We ran r²SCAN, quasi-harmonic to first order on hexagonal Cu₃In (space group #194) and found that its direction-averaged linear expansion coefficient αL(300 K) computed with the r2SCAN functional is 18.4 ×10⁻⁶ K⁻¹, its average Grüneisen parameter at 300 K (r2SCAN) is 2.30 and its thermal pressure coefficient αK_T at 300 K calculated with r²SCAN is 6.63 MPa/K.
We ran r²SCAN on tetragonal Li₅AgTa₂Te₈ (space group #119) and found that its modulus of rigidity is 5 GPa and its Young's modulus of elasticity is 12 GPa.
We ran r²SCAN on orthorhombic KHg₂AlTe₄ (space group #23) and found that its V/N is 36.8 A^3/atom.
We ran r²SCAN+rVV10 on 2H-MoS2 (space group P63/mmc) and found that its bulk modulus is 55 GPa. Measurements on it find a bulk modulus of 53.4 GPa.